Calculated properties

1. Li4(OH)3Cl in P21/m, No. 11: DFT-r2SCAN static εr 4.6
2. Hf2V3Co in R-3m: PBEsol + spin-orbit coupling TCR at 300 K 0.37 % per K, 77 K resistivity 5.9 μΩ cm, 8 nm wire resistivity at 300 K along the best of three axes 53 μΩ cm, current-weighted MFP at 300 K 4.6 nm, Drude relaxation time at 300 K 15 fs, Wiedemann–Franz electronic thermal conductivity at 300 K 16 W/m·K
3. zircon-type DyVO4, free carriers (electrons): r²SCAN + spin-orbit coupling largest ratio of power factor to scattering time at 300 K 4.4 ×10¹⁰ W/(m K² s), largest ratio of power factor to scattering time at 600 K 12 ×10¹⁰ W/(m K² s), largest ratio of power factor to scattering time at 900 K 20 ×10¹⁰ W/(m K² s)
4. Rb2TiF6 in P63mc, electrons: HSE06 + spin-orbit coupling (remark: The electrons are so heavy that they may hop rather than move in bands, which the calculation assumes) largest ratio of power factor to scattering time at 300 K 3.1 ×10¹⁰ W/(m K² s), largest ratio of power factor to scattering time at 600 K 2.0 ×10¹⁰ W/(m K² s), largest ratio of power factor to scattering time at 900 K 1.4 ×10¹⁰ W/(m K² s)